{"compound": "C12H12Eu2O16", "space_group": "P-1, No. 2", "method": "r²SCAN+rVV10", "mean atoms-in-molecules (AIM) basin volume for Eu [Å³]": 14.3, "mean atoms-in-molecules (AIM) basin volume for H [Å³]": 3.3, "mean atoms-in-molecules (AIM) basin volume for C [Å³]": 7.8, "mean atoms-in-molecules (AIM) basin volume for O [Å³]": 16.3}
{"compound": "Y3Zn11", "space_group": "Immm, No. 71", "method": "r²SCAN", "mean atoms-in-molecules (AIM) basin volume for Y [Å³]": 16.0, "mean atoms-in-molecules (AIM) basin volume for Zn [Å³]": 17.8}
{"compound": "C10H14O4", "space_group": "C2, No. 5", "method": "r²SCAN+rVV10", "mean atoms-in-molecules (AIM) basin volume for C [Å³]": 7.2, "mean atoms-in-molecules (AIM) basin volume for H [Å³]": 6.3, "mean atoms-in-molecules (AIM) basin volume for O [Å³]": 13.8}
{"compound": "Gd2H2I3Br", "space_group": "P3m1, No. 156", "method": "r²SCAN+rVV10", "mean atoms-in-molecules (AIM) basin volume for Gd [Å³]": 16.5, "mean atoms-in-molecules (AIM) basin volume for H [Å³]": 8.1, "mean atoms-in-molecules (AIM) basin volume for I [Å³]": 41.0, "mean atoms-in-molecules (AIM) basin volume for Br [Å³]": 34.8}
{"compound": "Ba3Te2Se", "space_group": "Immm, No. 71", "method": "r²SCAN+rVV10", "mean atoms-in-molecules (AIM) basin volume for Ba [Å³]": 29.4, "mean atoms-in-molecules (AIM) basin volume for Te [Å³]": 54.9, "mean atoms-in-molecules (AIM) basin volume for Se [Å³]": 46.5}
{"compound": "MgMnRh2C", "space_group": "P4/mmm, No. 123", "method": "r²SCAN", "mean atoms-in-molecules (AIM) basin volume for Mg [Å³]": 5.6, "mean atoms-in-molecules (AIM) basin volume for Mn [Å³]": 12.4, "mean atoms-in-molecules (AIM) basin volume for Rh [Å³]": 19.6, "mean atoms-in-molecules (AIM) basin volume for C [Å³]": 8.1}
{"compound": "BaSrCa2Ag4", "space_group": "R-3m", "method": "r²SCAN", "mean atoms-in-molecules (AIM) basin volume for Ba [Å³]": 28.0, "mean atoms-in-molecules (AIM) basin volume for Sr [Å³]": 20.4, "mean atoms-in-molecules (AIM) basin volume for Ca [Å³]": 16.8, "mean atoms-in-molecules (AIM) basin volume for Ag [Å³]": 36.8}
{"compound": "AuIn3Sn2S8", "space_group": "R3m, No. 160", "method": "r²SCAN", "mean atoms-in-molecules (AIM) basin volume for Au [Å³]": 27.0, "mean atoms-in-molecules (AIM) basin volume for In [Å³]": 15.8, "mean atoms-in-molecules (AIM) basin volume for Sn [Å³]": 20.2, "mean atoms-in-molecules (AIM) basin volume for S [Å³]": 27.0}
{"compound": "LuNiGa", "space_group": "Pnma", "method": "r²SCAN", "mean atoms-in-molecules (AIM) basin volume for Lu [Å³]": 14.7, "mean atoms-in-molecules (AIM) basin volume for Ni [Å³]": 17.7, "mean atoms-in-molecules (AIM) basin volume for Ga [Å³]": 18.0}
{"compound": "Sr2Rh4GaAs3", "space_group": "P-4m2, No. 115", "method": "r²SCAN", "mean atoms-in-molecules (AIM) basin volume for Sr [Å³]": 17.1, "mean atoms-in-molecules (AIM) basin volume for Rh [Å³]": 19.8, "mean atoms-in-molecules (AIM) basin volume for Ga [Å³]": 14.7, "mean atoms-in-molecules (AIM) basin volume for As [Å³]": 19.1}
{"compound": "Ba3Ga2ZrO8", "space_group": "P-3m1, No. 164", "method": "r²SCAN", "mean atoms-in-molecules (AIM) basin volume for Ba [Å³]": 23.6, "mean atoms-in-molecules (AIM) basin volume for Ga [Å³]": 8.8, "mean atoms-in-molecules (AIM) basin volume for Zr [Å³]": 9.8, "mean atoms-in-molecules (AIM) basin volume for O [Å³]": 15.2}
{"compound": "Ag2CuSiS4", "space_group": "I-4, No. 82", "method": "r²SCAN", "mean atoms-in-molecules (AIM) basin volume for Ag [Å³]": 20.9, "mean atoms-in-molecules (AIM) basin volume for Cu [Å³]": 13.4, "mean atoms-in-molecules (AIM) basin volume for Si [Å³]": 6.0, "mean atoms-in-molecules (AIM) basin volume for S [Å³]": 25.0}
{"compound": "HfTi2", "space_group": "Cmcm, No. 63", "method": "r²SCAN", "mean atoms-in-molecules (AIM) basin volume for Hf [Å³]": 23.9, "mean atoms-in-molecules (AIM) basin volume for Ti [Å³]": 16.6}
{"compound": "FeSiO3", "space_group": "Pbca, No. 61", "method": "r²SCAN+U", "mean atoms-in-molecules (AIM) basin volume for Fe [Å³]": 10.0, "mean atoms-in-molecules (AIM) basin volume for Si [Å³]": 2.8, "mean atoms-in-molecules (AIM) basin volume for O [Å³]": 14.1}
{"compound": "Sr5Pb3F", "space_group": "I4/mcm, No. 140", "method": "r²SCAN", "mean atoms-in-molecules (AIM) basin volume for Sr [Å³]": 22.7, "mean atoms-in-molecules (AIM) basin volume for Pb [Å³]": 57.9, "mean atoms-in-molecules (AIM) basin volume for F [Å³]": 16.7}
{"compound": "LuAg2", "space_group": "I4/mmm, No. 139", "method": "r²SCAN", "mean atoms-in-molecules (AIM) basin volume for Lu [Å³]": 15.1, "mean atoms-in-molecules (AIM) basin volume for Ag [Å³]": 22.6}
{"compound": "CaYNiS3", "space_group": "Cmcm", "method": "r²SCAN", "mean atoms-in-molecules (AIM) basin volume for Ca [Å³]": 13.7, "mean atoms-in-molecules (AIM) basin volume for Y [Å³]": 13.9, "mean atoms-in-molecules (AIM) basin volume for Ni [Å³]": 13.0, "mean atoms-in-molecules (AIM) basin volume for S [Å³]": 27.2}
{"compound": "Bi2InTaO7", "space_group": "Imma", "method": "r²SCAN", "mean atoms-in-molecules (AIM) basin volume for Bi [Å³]": 17.6, "mean atoms-in-molecules (AIM) basin volume for In [Å³]": 12.0, "mean atoms-in-molecules (AIM) basin volume for Ta [Å³]": 8.9, "mean atoms-in-molecules (AIM) basin volume for O [Å³]": 13.6}
{"compound": "Ba2Ag2Al3", "space_group": "C2/m, No. 12", "method": "r²SCAN", "mean atoms-in-molecules (AIM) basin volume for Ba [Å³]": 31.9, "mean atoms-in-molecules (AIM) basin volume for Ag [Å³]": 32.9, "mean atoms-in-molecules (AIM) basin volume for Al [Å³]": 24.2}
{"compound": "VRuSi", "space_group": "Ima2, No. 46", "method": "r²SCAN", "mean atoms-in-molecules (AIM) basin volume for V [Å³]": 10.0, "mean atoms-in-molecules (AIM) basin volume for Ru [Å³]": 17.1, "mean atoms-in-molecules (AIM) basin volume for Si [Å³]": 13.2}
{"compound": "Ti3V3Au2", "space_group": "R32, No. 155", "method": "r²SCAN", "mean atoms-in-molecules (AIM) basin volume for Ti [Å³]": 11.3, "mean atoms-in-molecules (AIM) basin volume for V [Å³]": 13.5, "mean atoms-in-molecules (AIM) basin volume for Au [Å³]": 25.2}
{"compound": "Nb2PdIn", "space_group": "Pmma, No. 51", "method": "r²SCAN", "mean atoms-in-molecules (AIM) basin volume for Nb [Å³]": 16.9, "mean atoms-in-molecules (AIM) basin volume for Pd [Å³]": 19.4, "mean atoms-in-molecules (AIM) basin volume for In [Å³]": 17.9}
{"compound": "Np2Cl8F", "space_group": "P-1, No. 2", "method": "r²SCAN+rVV10", "mean atoms-in-molecules (AIM) basin volume for Np [Å³]": 17.2, "mean atoms-in-molecules (AIM) basin volume for Cl [Å³]": 31.4, "mean atoms-in-molecules (AIM) basin volume for F [Å³]": 14.5}
{"compound": "(C6H4S4)(C6O2I4)", "space_group": "P-1, No. 2", "method": "r²SCAN+rVV10", "mean atoms-in-molecules (AIM) basin volume for C [Å³]": 10.0, "mean atoms-in-molecules (AIM) basin volume for H [Å³]": 5.3, "mean atoms-in-molecules (AIM) basin volume for O [Å³]": 16.6, "mean atoms-in-molecules (AIM) basin volume for S [Å³]": 23.5, "mean atoms-in-molecules (AIM) basin volume for I [Å³]": 41.4}